Computed values

When orthorhombic Ta4B7P (Pmm2, #25) (dopant pair: middle) is calculated with hybrid DFT (HSE06), the DOS within ~0.4 eV of E_F is 0.297 states/eV per atom.